Computed values

r2SCAN meta-GGA gives orthorhombic Mn2CuZn12 (Pmmm, no. 47) a mean atomic volume of 14.7 Å3/atom.